Calculated properties

Zr2TiOs3 in P-3m1; PET-OMAD-S (machine-learned potential); bulk modulus 214 GPa
Cu3AuAg8 in C2/m; MACE-MPA-0 (machine-learned potential); bulk modulus 94 GPa
LaAgO in P4/nmm, no. 129; SevenNet-0 (machine-learned potential); bulk modulus 57 GPa
TaAl2W3 in P4/mmm, no. 123; GGA-PBEsol; bulk modulus 223 GPa
Mg2SnTe3 in Immm, no. 71; GGA-PBEsol; bulk modulus 49 GPa
Rb2Ra2O3 in C2/m, no. 12; PET-MAD-S 1.6 (machine-learned potential); bulk modulus 30 GPa
ordered GaP0.4As0.4Sb0.2 in I-4m2, no. 119; PET-OMat-S (machine-learned potential); bulk modulus 60 GPa
In4As3Bi in Amm2; GGA-PBEsol; bulk modulus 49 GPa
InGaAlP3 in Cm, no. 8; GGA-PBEsol; bulk modulus 79 GPa
LaAgCuGa3 in P-6m2, no. 187; GGA-PBEsol; bulk modulus 94 GPa
Zr3Pt4Sb4 in I-42m, no. 121; GGA-PBEsol; bulk modulus 126 GPa
CuGa3As2Se2 in P-4m2, no. 115; GGA-PBEsol; bulk modulus 69 GPa
Ba3Au2Cd2As4 in P-3m1, no. 164; MACE-MPA-0 (machine-learned potential); bulk modulus 51 GPa
NaLi2SbBr6 in R-3, no. 148; PET-OMat-S (machine-learned potential); bulk modulus 13 GPa
ordered CsNa1.5Li0.5P in Pm, no. 6; GGA-PBEsol; bulk modulus 17 GPa
LaCuHfS4 in Imma, no. 74; PET-OMAD-S (machine-learned potential); bulk modulus 64 GPa